Simulation summary

Crystal & Case & Theory & Remark & Result \\
\hline
amorphous InGaZnO4 & reaction In-O + H2O → In-OH + H-O of one molecule with one In-O bond, at one 2.27 Å bond picked as typical, with the attacked In bonded to 6 O, and the leaving O to 2 Ga, 1 Zn and 1 In at angles of 95°, 96° and 96° to the bond, at the transition state & r2SCAN+rVV10 & a learned potential made the glass; other bonds change too; the attacked bond doesn't fully break; a higher saddle may lie on the way & ν_imag (rest of the glass frozen) 771 1/cm; leaving-group distance d(In–O_lg) at the attacked In 2.18 Å; d(In–O) between the attacked atom and the O from the molecule 2.69 Å; distance between the O of the molecule and the transferred H 1.24 Å; O···H distance (leaving atom to transferred atom) 1.22 Å \\
a-AlN & reaction Al-N + NH3 → Al-NH2 + H-N of one molecule with one Al-N bond, at one 2.06 Å bond picked for a low transition state, with the attacked Al bonded to 5 N, and the leaving N to 4 Al at angles of 99°, 116° and 137° to the bond, at the transition state & r2SCAN+rVV10 & a learned potential made the glass; other bonds change too & ν_imag (rest of the glass frozen) 545 1/cm; leaving-group distance d(Al–N_lg) at the attacked Al 2.24 Å; d(Al–N) between the attacked atom and the N from the molecule 2.63 Å; distance between the N of the molecule and the transferred H 1.21 Å; N···H distance (leaving atom to transferred atom) 1.35 Å \\
hydrogenated amorphous silicon-carbon alloy (a-SiC:H) with 42 at.% H (model composition Si₄₀C₄₄H₆₀) & reaction Si-H + HCl → Si-Cl + H2 of one molecule with one Si-H bond, at one 1.51 Å bond picked as typical, with the attacked Si bonded to 1 H and 3 C, and the leaving H to 1 Si, at the transition state & r2SCAN+rVV10 & the glass is a bond-switching model & ν_imag (rest of the glass frozen) 47 1/cm; leaving-group distance d(Si–H_lg) at the attacked Si 2.30 Å; d(Si–Cl) between the attacked atom and the Cl from the molecule 3.23 Å; distance between the Cl of the molecule and the transferred H 2.02 Å; H···H separation (leaving atom to transferred atom) 0.77 Å \\
SiO₂ (amorphous, ordinary density, from bond switching) & reaction Si-O + HF → Si-F + H-O of one molecule with one Si-O bond, TS for attack on Si with 4 O ligands, at one bond of length 1.62 Å selected for a low transition state, leaving O attached to 2 Si at 122° relative to the bond & r2SCAN+rVV10 & the glass is a bond-switching model; the attacked bond doesn't fully break & ν_imag (rest of the glass frozen) 739 1/cm; leaving-group distance d(Si–O_lg) at the attacked Si 1.74 Å; d(Si–F) between the attacked atom and the F from the molecule 1.92 Å; distance between the F of the molecule and the transferred H 1.19 Å; O···H distance (leaving atom to transferred atom) 1.20 Å \\
amorphous Si₃₆F₈O₆₈ representing fluorosilicate glass (SiOF) with 7 at.% F & reaction Si-O + H2 → Si-H + H-O of one molecule with one Si-O bond, transition state for attack on a representative 1.62 Å Si–O bond, attacked Si coordinated by 4 O, leaving O by 2 Si at 142° to that bond & r2SCAN+rVV10 & the glass is a bond-switching model & ν_imag (rest of the glass frozen) 1023 1/cm; leaving-group distance d(Si–O_lg) at the attacked Si 1.84 Å; distance from the molecule-derived attacking H to the attacked Si site 1.64 Å; distance between the attacking H of the molecule and the transferred H 1.16 Å; O···H distance (leaving atom to transferred atom) 1.11 Å \\
hydrogenated amorphous silicon carbonitride (SiCN:H) with 39% H (modelled as Si36N22C28H54) & reaction Si-C + HBr → Si-Br + H-C of one molecule with one Si-C bond, at one 1.87 Å bond picked as typical, with the attacked Si bonded to 1 N and 3 C, and the leaving C to 2 H and 2 Si at angles of 105°, 113° and 117° to the bond, at the transition state & r2SCAN+rVV10 & the glass is a bond-switching model; other bonds change too; the highest of 2 saddles & ν_imag (rest of the glass frozen) 78 1/cm; leaving-group distance d(Si–C_lg) at the attacked Si 2.69 Å; d(Si–Br) between the attacked atom and the Br from the molecule 3.14 Å; distance between the Br of the molecule and the transferred H 2.37 Å; C···H distance (leaving atom to transferred atom) 1.11 Å \\
amorphous porous organosilicate (SiCOH) with a 2:3 molar ratio of methyl groups to silicon (Si₂₇C₁₈O₄₅H₅₄ structural model) & reaction Si-O + HF → Si-F + H-O of one molecule with one Si-O bond, at one 1.63 Å bond picked for a low product, with the attacked Si bonded to 3 O and 1 C, and the leaving O to 2 Si at an angle of 138° to the bond, at the transition state & r2SCAN+rVV10 & the glass is a bond-switching model; the highest of 2 saddles & ν_imag (rest of the glass frozen) 378 1/cm; leaving-group distance d(Si–O_lg) at the attacked Si 1.79 Å; d(Si–F) between the attacked atom and the F from the molecule 1.94 Å; distance between the F of the molecule and the transferred H 1.32 Å; O···H distance (leaving atom to transferred atom) 1.08 Å \\
amorphous organosilicate dielectric (SiCOH) containing one -CH3 group per silicon atom (simulated as Si₂₂C₂₂O₃₃H₆₆) & reaction Si-CH3 + H2 → Si-H + CH4 of one molecule with one Si-CH3 bond, one representative 1.85 Å Si–C bond, first shell of attacked Si: 3 O + 1 C, of leaving C: 3 H + 1 Si at 110°, 111° and 112° from the bond, values at the reaction saddle point & r2SCAN+rVV10 & the glass is a bond-switching model; other bonds change too & ν_imag (rest of the glass frozen) 1257 1/cm; leaving-group distance d(Si–C_lg) at the attacked Si 2.20 Å; distance from the molecule-derived attacking H to the attacked Si site 1.67 Å; distance between the attacking H of the molecule and the transferred H 1.11 Å; C···H distance (leaving atom to transferred atom) 1.36 Å \\
SiN:H (Si-rich, amorphous, H content 13 at.%, model Si₅₂N₅₆H₁₆) & reaction Si-Si + H2O → Si-OH + H-Si of one molecule with one Si-Si bond, at one 2.5 Å bond picked as typical, with the attacked Si bonded to 3 N and 1 Si, and the leaving Si to 3 N and 1 Si at angles of 81°, 109° and 133° to the bond, at the transition state & r2SCAN+rVV10 & the glass is a bond-switching model; the attacked bond doesn't fully break & ν_imag (rest of the glass frozen) 1303 1/cm; Si–Si distance between the attacked center and the leaving atom 2.70 Å; d(Si–O) between the attacked atom and the O from the molecule 1.88 Å; distance between the O of the molecule and the transferred H 1.21 Å; Si···H distance (leaving atom to transferred atom) 1.82 Å \\
amorphous SiN:H containing 20 at.% hydrogen (modeled as Si₄₄N₆₂H₂₆) & reaction Si-H + H2 → Si-H + H2 of one molecule with one Si-H bond, at one 1.47 Å bond picked for a low product, with the attacked Si bonded to 1 H and 3 N, and the leaving H to 1 Si, at the transition state & r2SCAN+rVV10 & the glass is a bond-switching model; other bonds change too & ν_imag (rest of the glass frozen) 1307 1/cm; leaving-group distance d(Si–H_lg) at the attacked Si 1.72 Å; distance from the molecule-derived attacking H to the attacked Si site 1.65 Å; distance between the attacking H of the molecule and the transferred H 1.16 Å; H···H separation (leaving atom to transferred atom) 0.99 Å \\
a-Na₂Si₂O₅ & reaction Si-O + H2O → Si-OH + H-O of one molecule with one Si-O bond, at one 1.57 Å bond picked for a low transition state, with the attacked Si bonded to 4 O, and the leaving O to 1 Si and 3 Na at angles of 92°, 100° and 147° to the bond, at the transition state & r2SCAN+rVV10 & a learned potential made the glass; other bonds change too; the attacked bond doesn't fully break & ν_imag (rest of the glass frozen) 899 1/cm; leaving-group distance d(Si–O_lg) at the attacked Si 1.66 Å; d(Si–O) between the attacked atom and the O from the molecule 2.02 Å; distance between the O of the molecule and the transferred H 1.25 Å; O···H distance (leaving atom to transferred atom) 1.20 Å \\
phosphosilicate glass with one P to eight Si (modelled as Si32P4O74) & reaction Si-O + HF → Si-F + H-O of one molecule with one Si-O bond, at one 1.62 Å bond picked as typical, with the attacked Si bonded to 4 O, and the leaving O to 2 Si at an angle of 148° to the bond, at the transition state & r2SCAN+rVV10 & the glass is a bond-switching model & ν_imag (rest of the glass frozen) 259 1/cm; leaving-group distance d(Si–O_lg) at the attacked Si 1.82 Å; d(Si–F) between the attacked atom and the F from the molecule 1.91 Å; distance between the F of the molecule and the transferred H 1.30 Å; O···H distance (leaving atom to transferred atom) 1.09 Å \\
a-LaAlO₃ & reaction La-O + NH3 → La-NH2 + H-O of one molecule with one La-O bond, at one 2.37 Å bond picked for a low product, with the attacked La bonded to 6 O, and the leaving O to 4 La at angles of 96°, 115° and 138° to the bond, at the transition state & r2SCAN+rVV10 & a learned potential made the glass; other bonds change too; the attacked bond doesn't fully break & ν_imag (rest of the glass frozen) 1349 1/cm; leaving-group distance d(La–O_lg) at the attacked La 2.39 Å; d(La–N) between the attacked atom and the N from the molecule 2.94 Å; distance between the N of the molecule and the transferred H 1.36 Å; O···H distance (leaving atom to transferred atom) 1.28 Å \\
borophosphosilicate glass with three B and two P to 14 Si (modelled as Si28B6P4O75) & reaction Si-O + H2 → Si-H + H-O of one molecule with one Si-O bond, at one 1.62 Å bond picked as typical, with the attacked Si bonded to 4 O, and the leaving O to 2 Si at an angle of 136° to the bond, at the transition state & r2SCAN+rVV10 & the glass is a bond-switching model & ν_imag (rest of the glass frozen) 1061 1/cm; leaving-group distance d(Si–O_lg) at the attacked Si 1.91 Å; distance from the molecule-derived attacking H to the attacked Si site 1.63 Å; distance between the attacking H of the molecule and the transferred H 1.06 Å; O···H distance (leaving atom to transferred atom) 1.19 Å \\
Si₂₈B₂₄N₅₄C₈H₁₀ model of amorphous SiBCN with 8 at.% hydrogen & reaction B-C + HF → B-F + H-C of one molecule with one B-C bond, at one 1.55 Å bond picked for a low transition state, with the attacked B bonded to 2 N and 1 C, and the leaving C to 3 B and 1 Si at angles of 93°, 99° and 105° to the bond, at the transition state & r2SCAN+rVV10 & the glass is a bond-switching model & ν_imag (rest of the glass frozen) 913 1/cm; leaving-group distance d(B–C_lg) at the attacked B 1.68 Å; d(B–F) between the attacked atom and the F from the molecule 1.77 Å; distance between the F of the molecule and the transferred H 1.28 Å; C···H distance (leaving atom to transferred atom) 1.35 Å \\
Si₄₀O₄₀N₁₈C₁₀H₁₄ model of amorphous SiOCN with 11 at.% hydrogen & reaction Si-O + H2 → Si-H + H-O of one molecule with one Si-O bond, at one 1.66 Å bond picked for a low product, with the attacked Si bonded to 2 O, 1 N and 1 C, and the leaving O to 2 Si at an angle of 172° to the bond, at the transition state & r2SCAN+rVV10 & the glass is a bond-switching model & ν_imag (rest of the glass frozen) 974 1/cm; leaving-group distance d(Si–O_lg) at the attacked Si 2.05 Å; distance from the molecule-derived attacking H to the attacked Si site 1.70 Å; distance between the attacking H of the molecule and the transferred H 0.94 Å; O···H distance (leaving atom to transferred atom) 1.29 Å \\
OSG (SiCOH) with a Si-CH₂-Si to Si-O-Si ratio of 1:3 (Si₃₂C₁₆O₄₈H₃₂ cell) & reaction Si-C + HCl → Si-Cl + H-C of one molecule with one Si-C bond, one representative 1.84 Å Si–C bond, first shell of attacked Si: 3 O + 1 C, of leaving C: 2 H + 2 Si at 105°, 106° and 132° from the bond, values at the reaction saddle point & r2SCAN+rVV10 & the glass is a bond-switching model & ν_imag (rest of the glass frozen) 160 1/cm; leaving-group distance d(Si–C_lg) at the attacked Si 2.06 Å; d(Si–Cl) between the attacked atom and the Cl from the molecule 2.55 Å; distance between the Cl of the molecule and the transferred H 2.37 Å; C···H distance (leaving atom to transferred atom) 1.11 Å \\
a-CaMgSi₂O₆ & reaction Si-O + H2O → Si-OH + H-O of one molecule with one Si-O bond, TS for attack on Si with 5 O ligands, at one bond of length 1.7 Å selected for a low transition state, leaving O attached to 2 Si at 126° relative to the bond & r2SCAN+rVV10 & a learned potential made the glass; other bonds change too & ν_imag (rest of the glass frozen) 162 1/cm; leaving-group distance d(Si–O_lg) at the attacked Si 1.95 Å; d(Si–O) between the attacked atom and the O from the molecule 2.20 Å; distance between the O of the molecule and the transferred H 1.23 Å; O···H distance (leaving atom to transferred atom) 1.14 Å \\
a-Sc₂O₃ & reaction Sc-O + H2O → Sc-OH + H-O of one molecule with one Sc-O bond, TS, one site selected for low ETS: d(Sc–O) = 2.02 Å, CN(attacked Sc) = 6 O, CN(leaving O) = 3 Sc, angles to the bond 98° and 123° & r2SCAN+rVV10 & a learned potential made the glass; other bonds change too; the attacked bond doesn't fully break & ν_imag (rest of the glass frozen) 120 1/cm; leaving-group distance d(Sc–O_lg) at the attacked Sc 2.21 Å; d(Sc–O) between the attacked atom and the O from the molecule 2.22 Å; distance between the O of the molecule and the transferred H 1.09 Å; O···H distance (leaving atom to transferred atom) 1.32 Å \\
a-HfAl₂O₅ & reaction Al-O + NH3 → Al-NH2 + H-O of one molecule with one Al-O bond, at the TS geometry, for one 1.82 Å bond chosen as representative, with 5 O around the Al under attack and 3 Al around the leaving O, at 98° and 132° to the bond & r2SCAN+rVV10 & a learned potential made the glass; other bonds change too; the attacked bond doesn't fully break & ν_imag (rest of the glass frozen) 257 1/cm; leaving-group distance d(Al–O_lg) at the attacked Al 1.98 Å; d(Al–N) between the attacked atom and the N from the molecule 2.16 Å; distance between the N of the molecule and the transferred H 1.22 Å; O···H distance (leaving atom to transferred atom) 1.21 Å \\
hydrogenated amorphous silicon, with 10% H (modelled as H12Si108) & reaction Si-H + H2O → Si-OH + H2 of one molecule with one Si-H bond, at one 1.5 Å bond picked for a low transition state, with the attacked Si bonded to H at 1.50, Si at 2.32, Si at 2.37 and Si at 2.38 Å, and the leaving H to 1 Si, at the transition state & r2SCAN+rVV10 & a learned potential made the glass; other bonds change too & ν_imag (rest of the glass frozen) 184 1/cm; leaving-group distance d(Si–H_lg) at the attacked Si 2.29 Å; d(Si–O) between the attacked atom and the O from the molecule 1.87 Å; distance between the O of the molecule and the transferred H 0.99 Å; H···H separation (leaving atom to transferred atom) 1.70 Å \\
a-Al₂SiO₅ & reaction Si-O + H2O → Si-OH + H-O of one molecule with one Si-O bond, at one 1.57 Å bond picked for a low transition state, with the attacked Si bonded to 4 O, and the leaving O to 1 Si and 1 Al at an angle of 147° to the bond, at the transition state & r2SCAN+rVV10 & a learned potential made the glass; other bonds change too; the attacked bond doesn't fully break & ν_imag (rest of the glass frozen) 339 1/cm; leaving-group distance d(Si–O_lg) at the attacked Si 1.67 Å; d(Si–O) between the attacked atom and the O from the molecule 2.49 Å; distance between the O of the molecule and the transferred H 2.05 Å; O···H distance (leaving atom to transferred atom) 0.99 Å \\
a-Nb₂O₅ & reaction Nb-O + H2O → Nb-OH + H-O of one molecule with one Nb-O bond, transition state for attack on a representative 2.05 Å Nb–O bond, attacked Nb coordinated by 7 O, leaving O by 2 Nb at 110° to that bond & r2SCAN+rVV10 & a learned potential made the glass; other bonds change too; the attacked bond doesn't fully break & ν_imag (rest of the glass frozen) 985 1/cm; leaving-group distance d(Nb–O_lg) at the attacked Nb 2.09 Å; d(Nb–O) between the attacked atom and the O from the molecule 2.41 Å; distance between the O of the molecule and the transferred H 1.23 Å; O···H distance (leaving atom to transferred atom) 1.22 Å \\
a-SiO_x with x = 1.5 (simulation cell: Si₄₄O₆₆) & reaction Si-Si + H2O → Si-OH + H-Si of one molecule with one Si-Si bond, at one 2.41 Å bond picked for a low transition state, with the attacked Si bonded to 2 O and 2 Si, and the leaving Si to 4 Si at angles of 97°, 118° and 121° to the bond, at the transition state & r2SCAN+rVV10 & the glass is a bond-switching model & ν_imag (rest of the glass frozen) 417 1/cm; Si–Si distance between the attacked center and the leaving atom 3.34 Å; d(Si–O) between the attacked atom and the O from the molecule 1.76 Å; distance between the O of the molecule and the transferred H 1.11 Å; Si···H distance (leaving atom to transferred atom) 1.85 Å \\
amorphous SiOC (9 at.% C, no H, modeled as Si₄₂C₁₀O₆₄) & reaction Si-C + H2O → Si-OH + H-C of one molecule with one Si-C bond, at one 1.87 Å bond picked as typical, with the attacked Si bonded to 2 O and 2 C, and the leaving C to 4 Si at angles of 101°, 105° and 127° to the bond, at the transition state & r2SCAN+rVV10 & the glass is a bond-switching model & ν_imag (rest of the glass frozen) 879 1/cm; leaving-group distance d(Si–C_lg) at the attacked Si 2.25 Å; d(Si–O) between the attacked atom and the O from the molecule 1.80 Å; distance between the O of the molecule and the transferred H 1.27 Å; C···H distance (leaving atom to transferred atom) 1.30 Å \\
a-Si₂N₂O & reaction Si-N + HF → Si-F + H-N of one molecule with one Si-N bond, at one 1.75 Å bond picked as typical, with the attacked Si bonded to 1 O and 3 N, and the leaving N to 3 Si at angles of 87° and 134° to the bond, at the transition state & r2SCAN+rVV10 & a learned potential made the glass; other bonds change too; the highest of 3 saddles & ν_imag (rest of the glass frozen) 711 1/cm; leaving-group distance d(Si–N_lg) at the attacked Si 1.80 Å; d(Si–F) between the attacked atom and the F from the molecule 2.57 Å; distance between the F of the molecule and the transferred H 1.14 Å; N···H distance (leaving atom to transferred atom) 1.41 Å \\
amorphous SiOₓ with x = 1.75 (modelled as Si40O70) & reaction Si-Si + HF → Si-F + H-Si of one molecule with one Si-Si bond, at one 2.29 Å bond picked for a low transition state, with the attacked Si bonded to 3 O and 1 Si, and the leaving Si to 3 O and 1 Si at angles of 100°, 109° and 120° to the bond, at the transition state & r2SCAN+rVV10 & the glass is a bond-switching model; other bonds change too & ν_imag (rest of the glass frozen) 787 1/cm; Si–Si distance between the attacked center and the leaving atom 2.56 Å; d(Si–F) between the attacked atom and the F from the molecule 2.22 Å; distance between the F of the molecule and the transferred H 1.27 Å; Si···H distance (leaving atom to transferred atom) 1.74 Å \\
a-SrTiO₃ & reaction Sr-O + H2O → Sr-OH + H-O of one molecule with one Sr-O bond, at one 2.41 Å bond picked for a low product, with the attacked Sr bonded to 7 O, and the leaving O to 1 Ti and 3 Sr at angles of 98°, 112° and 116° to the bond, at the transition state & r2SCAN+rVV10 & a learned potential made the glass; other bonds change too; the attacked bond doesn't fully break & ν_imag (rest of the glass frozen) 251 1/cm; leaving-group distance d(Sr–O_lg) at the attacked Sr 2.55 Å; d(Sr–O) between the attacked atom and the O from the molecule 2.43 Å; distance between the O of the molecule and the transferred H 1.13 Å; O···H distance (leaving atom to transferred atom) 1.34 Å \\
BSG (Si₃₀B₈O₇₂, B:Si = 4:15) & reaction B-O + HF → B-F + H-O of one molecule with one B-O bond, at one 1.37 Å bond picked for a low transition state, with the attacked B bonded to 3 O, and the leaving O to 1 B and 1 Si at an angle of 125° to the bond, at the transition state & r2SCAN+rVV10 & the glass is a bond-switching model; the attacked bond doesn't fully break & ν_imag (rest of the glass frozen) 908 1/cm; leaving-group distance d(B–O_lg) at the attacked B 1.52 Å; d(B–F) between the attacked atom and the F from the molecule 1.66 Å; distance between the F of the molecule and the transferred H 1.15 Å; O···H distance (leaving atom to transferred atom) 1.23 Å \\
amorphous SiO2 with one OH group to six Si (modelled as Si36O75H6) & reaction Si-OH + HF → Si-F + H2O of one molecule with one Si-OH bond, at one 1.62 Å bond picked for a low transition state, with the attacked Si bonded to 4 O, and the leaving O to 1 H and 1 Si at an angle of 118° to the bond, at the transition state & r2SCAN+rVV10 & the glass is a bond-switching model; the highest of 2 saddles & ν_imag (rest of the glass frozen) 393 1/cm; leaving-group distance d(Si–O_lg) at the attacked Si 1.73 Å; d(Si–F) between the attacked atom and the F from the molecule 2.17 Å; distance between the F of the molecule and the transferred H 1.36 Å; O···H distance (leaving atom to transferred atom) 1.06 Å \\
Si₃₀C₁₀O₅₅H₃₀ model of organosilicate glass (SiCOH) with a methyl-to-silicon ratio of 1:3 & reaction Si-CH3 + H2 → Si-H + CH4 of one molecule with one Si-CH3 bond, TS geometry, one site chosen for a low TS energy (before reaction: bond length 1.84 Å, Si under attack bound to 3 O and 1 C, departing C bound to 3 H and 1 Si at 109°, 110° and 115° from the bond) & r2SCAN+rVV10 & the glass is a bond-switching model; other bonds change too & ν_imag (rest of the glass frozen) 1261 1/cm; leaving-group distance d(Si–C_lg) at the attacked Si 2.14 Å; distance from the molecule-derived attacking H to the attacked Si site 1.68 Å; distance between the attacking H of the molecule and the transferred H 1.12 Å; C···H distance (leaving atom to transferred atom) 1.36 Å \\
a-MgSiO₃ & reaction Mg-O + H2O → Mg-OH + H-O of one molecule with one Mg-O bond, at one 1.91 Å bond picked for a low transition state, with the attacked Mg bonded to 5 O, and the leaving O to 1 Si and 2 Mg at angles of 88° and 170° to the bond, at the transition state & r2SCAN+rVV10 & a learned potential made the glass; other bonds change too; the attacked bond doesn't fully break & ν_imag (rest of the glass frozen) 215 1/cm; leaving-group distance d(Mg–O_lg) at the attacked Mg 2.21 Å; d(Mg–O) between the attacked atom and the O from the molecule 2.04 Å; distance between the O of the molecule and the transferred H 1.87 Å; O···H distance (leaving atom to transferred atom) 0.98 Å \\